Q: What does HSE06@PBE give for a sheet of Bi2Sb2Te3Se3?
A: The theoretical min. direct gap is 1.123 eV.

Task: estimate the MACE-MPA-0 (machine-learned potential) result for Mg2BiCl (R3m).
Answer: volume per atom 28 A^3/atom